First-principles data

| formula | symmetry | method | F_vib(50 K) [meV per atom] | F_vib(100 K) [meV per atom] | F_vib(200 K) [meV per atom] | F_vib(298 K) [meV per atom] | F_vib(600 K) [meV per atom] | F_vib(1000 K) [meV per atom] |
|---|---|---|---|---|---|---|---|---|
| AgY5Se8 | #216 | r2SCAN+rVV10 | 24 | 18 | -6 | -42 | -195 | -458 |